DFT results

Task: estimate the r²SCAN+SOC result for Y substituting for La in La2RuNi3 in R-3m (1 in 8).
Answer: substitution energy -0.2 eV

Task: estimate the PET-MAD-S 1.6 (machine-learned potential) result for Hf substituting for Cu (site 1 of 2) in kesterite Cu2ZnSnSe4 in I-4 (1 in 10).
Answer: substitution energy -0.1 eV

Task: estimate the DFT-r2SCAN result for $\mathrm{Al_{Ga}}$ (site 1 of 3) in orthorhombic La-Pd-In-Ga compound La$_2$Pd$_3$InGa$_4$ in C222, #21 (1 in 12) (remark: doubtful: it includes the strain energy of another functional's geometry).
Answer: substitution energy -0.1 eV

Q: What does DFT-PBEsol give for Cl substituting for P (next to 6 Cr and 3 Nb) in NbCrP in P31m (1 in 9)?
A: The substitution energy is 3.6 eV.

Q: What does SevenNet-l3i5 (machine-learned potential) give for $\mathrm{Al_{Si}}$ in hexagonal Ti$_6$GaSi (titanium gallium silicide) in P$\bar{6}$m2, #187 (1 in 6)?
A: The substitution energy is 0.7 eV.

Task: estimate the DFT-r2SCAN result for $\mathrm{Cl_{S}}$ in cubic WSTe in F$\bar{4}$3m, #216 (1 in 16) (remark: doubtful: the cells may differ in a second way, such as a distortion that only some of them made, so their differences needn't come from the stated change).
Answer: substitution energy 0.5 eV

Task: estimate the DFT-PBEsol result for $\mathrm{Ge_{Ga}}$ in tetragonal Mg-In-Ga compound Mg$_4$In$_5$Ga in P4/mmm, #123 (1 in 4) (remark: doubtful).
Answer: substitution energy 0.2 eV

Q: What does DFT (LDA) give for $\mathrm{Zr_{Hg}}$ in cinnabar HgTe (1 in 12) (remark: doubtful: it includes the strain energy of another functional's geometry)?
A: The substitution energy is -1.1 eV.

Task: estimate the SCAN+rVV10 result for Sb substituting for Sn (site 2 of 2) in PbSn4Te5 in C2/m (1 in 12) (remark: doubtful: it includes the strain energy of another functional's geometry).
Answer: substitution energy 0.8 eV

Task: estimate the DFT-HSE06 result for $\mathrm{As_{Te}}$ in tetragonal Bi$_2$O$_2$Te in I4/mmm, #139 (1 in 5) (remark: doubtful: it includes the strain energy of another functional's geometry).
Answer: substitution energy 1.8 eV

Q: What does DFT-HSE06 give for $\mathrm{Zr_{Hf}}$ (site 1 of 2) in hexagonal Hf$_4$C$_2$AsTe in P$\bar{6}$m2, #187 (1 in 16)?
A: The substitution energy is -0.2 eV.

Q: What does DFT-PBEsol give for $\mathrm{Sn_{Ga}}$ in L12 ScGa$_3$ (1 in 24)?
A: The substitution energy is 0.5 eV.

Task: estimate the r²SCAN+D3(BJ) result for $\mathrm{Au_{Ti}}$ (15-fold site) in hexagonal Ti$_5$Ge$_3$ (titanium germanide) in P6$_3$/mcm, #193 (1 in 20).
Answer: substitution energy 1.5 eV

Task: estimate the DFT-PBEsol result for Ni substituting for Pt (10-fold site) in CaPt4Ga6 in P-6m2 (1 in 12).
Answer: substitution energy 0.9 eV

Q: What does WC give for $\mathrm{Bi_{Te}}$ in orthorhombic InTeS in Cmcm, #63 (1 in 12) (remark: doubtful: it includes the strain energy of another functional's geometry)?
A: The substitution energy is 0.4 eV.

Task: estimate the DFT-PBEsol result for $\mathrm{Sc_{Ti}}$ (next to 7 Co and 7 Ti) in rhombohedral Ti-Co compound Ti$_4$Co$_3$ in R$\bar{3}$, #148 (1 in 16).
Answer: substitution energy 0.3 eV

Task: estimate the r²SCAN+D3(BJ) result for Ag substituting for Sn in SnTiNb2S8 in C2 (1 in 4).
Answer: substitution energy 0.9 eV

Q: What does DFT-PBEsol give for $\mathrm{Ga_{Al}}$ in orthorhombic AlBP$_2$ in Pmn2$_1$, #31 (1 in 8)?
A: The substitution energy is 0.3 eV.

Task: estimate the rVV10 result for $\mathrm{Ru_{Si}}$ (site 2 of 2) in monoclinic SiSe$_2$ in P2$_1$/c, #14 (1 in 8).
Answer: substitution energy 1.8 eV

Q: What does PET-OMAD-S+D3(BJ) (machine-learned potential) give for $\mathrm{Au_{Cd}}$ (site 3 of 4) in triclinic Cd$_4$Zn$_2$S$_3$Te$_3$ in P1, #1 (1 in 8)?
A: The substitution energy is 1.7 eV.

Q: What does r²SCAN+SOC give for $\mathrm{Be_{In}}$ in cubic InTe (indium telluride) in Fm$\bar{3}$m, #225 (1 in 16) (remark: doubtful: it includes the strain energy of another functional's geometry)?
A: The substitution energy is 0.9 eV.

Task: estimate the DFT-r2SCAN result for $\mathrm{Si_{Al}}$ in hexagonal Zr$_5$AlSb$_3$ (zirconium aluminum antimonide) in P6$_3$/mcm, #193 (1 in 4).
Answer: substitution energy -0.9 eV

Q: What does PET-OMat-S (machine-learned potential) give for Fe substituting for Si in Ta2Si in I4/mcm (1 in 8)?
A: The substitution energy is 1.1 eV.

Q: What does SOGGA give for Cl substituting for Se (next to 2 Sc and 4 Y) in YScSe2 in P4/mmm (1 in 16)?
A: The substitution energy is 1.0 eV.

Task: estimate the DFT-PBEsol result for N substituting for S (site 1 of 2) in Hf3ZrS2Se6 in P3m1 (1 in 8) (remark: doubtful: it includes the strain energy of another functional's geometry).
Answer: substitution energy 1.0 eV

Task: estimate the DFT-PBEsol result for $\mathrm{W_{Si}}$ in γ-Nb$_5$Si$_3$ (1 in 12).
Answer: substitution energy 3.1 eV

Task: estimate the DFT-r2SCAN result for Pb substituting for Ga in Sc2AgGa in Fm-3m (1 in 8).
Answer: substitution energy 0.4 eV

Task: estimate the optB88-vdW result for $\mathrm{Ag_{Cu}}$ (next to 8 Al, 1 Cu and 5 Ir) in tetragonal Ir-Ni-Cu-Al compound Ir$_2$Ni$_3$Cu$_3$Al$_8$ in P4mm, #99 (1 in 6) (remark: doubtful: it includes the strain energy of another functional's geometry).
Answer: substitution energy 0.8 eV

Q: What does DFT-r2SCAN give for $\mathrm{Bi_{Mg}}$ (11-fold site) in beta′-Mg$_9$Si$_5$ (1 in 18)?
A: The substitution energy is 1.6 eV.

Task: estimate the r²SCAN+SOC result for $\mathrm{Pb_{Ti}}$ in L12 TiRh$_3$ (1 in 8).
Answer: substitution energy 2.9 eV

Task: estimate the DFT-r2SCAN result for $\mathrm{Cd_{Mg}}$ in monoclinic MgAuBiTe$_3$ (magnesium gold bismuth telluride) in P2$_1$/m, #11 (1 in 4).
Answer: substitution energy 0.9 eV

Q: What does r²SCAN+D4 give for $\mathrm{Se_{S}}$ (site 2 of 3) in hexagonal InGaS$_3$ (indium gallium sulfide) in P6$_1$, #169 (1 in 18) (remark: doubtful: it includes the strain energy of another functional's geometry)?
A: The substitution energy is 0.3 eV.